Relaxed structures from a DFT study of the aqueous cleavage of the Si-H bond of Si(OSiH3)(SiH3)2-H (a cluster model of silicon's native oxide) by water (helped by H3PO4); 3 further explicit waters

They can include metastable forms and fragments. Learned potentials proposed many of the starting structures.

The reactants' complex (21 H, 9 O, 1 P and 4 Si atoms, singlet), relaxed in B3LYP-D4 in a continuum of water:
35
pbc="F F F"
Si -1.634 0.74 2.803
O -0.331 0.077 1.997
Si 1.342 0.265 2.117
Si 2.007 2.249 1.044
Si 2.395 -1.659 1.272
H 1.663 0.382 3.568
O -3.919 0.913 -0.57
O -0.761 -2.36 -2.271
P -1.165 -1.201 -1.315
O -2.706 -1.113 -1.556
O -0.928 -1.773 0.144
O -0.435 0.09 -1.508
O 2.103 0.053 -2.547
O -1.694 2.421 -0.78
O 1.705 -2.6 -2.858
H -1.498 0.469 4.253
H -2.845 0.094 2.255
H -1.666 2.201 2.564
H 1.672 2.217 -0.4
H 3.478 2.402 1.199
H 1.334 3.42 1.666
H 2.291 -1.747 -0.202
H 3.831 -1.576 1.651
H 1.805 -2.88 1.881
H -3.172 1.569 -0.537
H 1.989 -1.649 -2.79
H -4.182 0.768 0.353
H -3.201 -0.319 -1.126
H -0.77 -1.079 0.837
H 1.194 0.163 -2.177
H 2.108 0.563 -3.371
H -1.135 1.633 -0.983
H -1.317 2.816 0.02
H 2.197 -3.063 -2.161
H 0.245 -2.485 -2.473

The products' complex (21 H, 9 O, 1 P and 4 Si atoms, singlet), relaxed in B3LYP-D4 in a continuum of water:
35
pbc="F F F"
Si -1.653 -1.61 -1.686
O -1.19 -1.247 -0.132
Si -0.196 -1.827 1.075
Si 0.56 -3.995 0.55
Si -1.429 -1.66 3.071
H -0.791 5.052 1.01
O 2.507 -0.673 -1.221
O 0.839 0.817 -2.451
P 0.635 2.286 -1.95
O 0.835 3.223 -3.218
O 1.516 2.629 -0.8
O -0.89 2.512 -1.718
O -1.769 1.529 0.472
O 1.164 -0.882 1.146
O 0.741 1.697 1.61
H -2.136 -0.365 -2.317
H -2.746 -2.611 -1.642
H -0.501 -2.173 -2.428
H 1.176 -4.61 1.754
H -0.587 -4.836 0.116
H 1.567 -3.956 -0.542
H -0.616 -2.134 4.222
H -1.829 -0.249 3.315
H -2.656 -2.495 2.98
H -0.558 4.415 0.665
H 3.371 -0.249 -1.1
H 2.126 -0.768 -0.313
H 1.731 3.208 -3.596
H 1.056 0.077 1.409
H -1.767 0.567 0.302
H -0.988 1.665 1.057
H 1.533 0.245 -1.952
H -1.268 2.118 -0.842
H 1.109 2.119 0.79
H 1.103 2.183 2.366

An intermediate (21 H, 9 O, 1 P and 4 Si atoms, singlet), relaxed in B3LYP-D4 in a continuum of water:
35
pbc="F F F"
Si 1.877 2.181 -0.062
O 0.834 1.019 -0.59
Si 1.069 -0.648 -1.287
Si -0.745 -0.498 -2.771
Si 3.171 -0.319 -2.293
H 1.214 -2.164 -1.563
O -0.076 -3.606 0.893
O -0.505 0.131 2.155
P -1.793 0.72 1.667
O -1.604 1.335 0.227
O -2.384 1.834 2.587
O -2.984 -0.283 1.602
O -2.59 -2.498 0.375
O 0.858 -1.189 0.441
O -0.881 3.919 2.914
H 2.082 3.222 -1.099
H 1.307 2.824 1.148
H 3.19 1.577 0.282
H -1.931 -1.24 -2.249
H -1.217 0.874 -3.112
H -0.36 -1.174 -4.043
H 3.137 -1.059 -3.587
H 3.581 1.085 -2.585
H 4.263 -0.926 -1.477
H 0.206 -4.317 0.294
H -1.718 -2.913 0.568
H 0.075 -3.946 1.79
H -0.656 1.263 -0.131
H -1.798 2.658 2.71
H -2.8 -1.168 1.112
H -2.579 -2.321 -0.579
H 0.369 -0.619 1.137
H 0.6 -2.148 0.59
H -0.007 3.719 2.538
H -1.203 4.676 2.398

An intermediate (21 H, 9 O, 1 P and 4 Si atoms, singlet), relaxed in B3LYP-D4 in a continuum of water:
35
pbc="F F F"
Si 2.009 2.129 0.044
O 0.874 1.142 -0.619
Si 1 -0.626 -1.279
Si -0.792 -0.314 -2.769
Si 3.103 -0.373 -2.301
H 1.037 -2.134 -1.697
O -0.786 3.811 2.98
O -0.482 0.171 2.093
P -1.824 0.729 1.526
O -1.501 1.444 0.172
O -2.345 1.788 2.545
O -2.898 -0.311 1.361
O -0.378 -3.591 0.81
O 0.804 -1.103 0.373
O -2.572 -2.39 0.095
H 2.396 3.213 -0.894
H 1.461 2.757 1.276
H 3.226 1.358 0.408
H -1.992 -1.108 -2.352
H -1.289 1.069 -3.021
H -0.392 -0.886 -4.089
H 3.628 1.014 -2.484
H 4.16 -1.131 -1.568
H 3.01 -0.986 -3.659
H 0.051 3.67 2.507
H -2.447 -2.139 -0.842
H -0.535 3.879 3.916
H -0.517 1.383 -0.166
H -1.726 2.577 2.725
H -0.379 -3.917 1.725
H -0.163 -4.362 0.259
H 0.093 -0.368 1.397
H 0.58 -2.051 0.482
H -2.692 -1.471 0.659
H -1.724 -2.872 0.387
